YSi2TaO8 (space group I-4m2), neutral H interstitial, 36-atom cell, from the pure elements / PBE / defect formation energy 1.7 eV